## V6Sc9C14 (C2/m, No. 12)
r2SCAN meta-GGA results
B_0: 185 GPa

## PaTh6YBa24S56 (Amm2, No. 38)
r2SCAN+rVV10 results
atomic volume: 28.0 A^3/atom

## Ta3GaGe4As (C2)
r2SCAN meta-GGA results
formation energy per atom: -0.22 eV atom⁻¹

## In2TeS2 (Cm, No. 8)
r2SCAN+rVV10 results
magnetic moment per atom: 0.00 μB/atom

## Fe4Ge2B (I4/mcm, No. 140)
r2SCAN meta-GGA results
largest site-resolved magnetic moment: 2.46 μB
μ_0M_s: 1.32 T
spin polarization ratio at the Fermi energy (absolute value): 40 %
energy by which FM order is favored over the best competing order: 22.7 meV per magnetic atom

## Cd2GeSiAs4 (I-4, No. 82)
HSE06 hybrid DFT results
computed minimum direct energy gap: 1.01 eV
computed E_g^SOC: 0.96 eV

## AlMg2CuTe4 (Pc, No. 7)
r2SCAN+rVV10 results
shear modulus: 17 GPa
E: 47 GPa

## AlLuTe3 (Pnma, No. 62)
HSE06+D3 results
computed minimum direct energy gap: 1.71 eV
computed E_g^SOC: 1.42 eV
mass per unit volume: 6.08 g/cm³
E_compound − E_competing phases: -2 meV atom⁻¹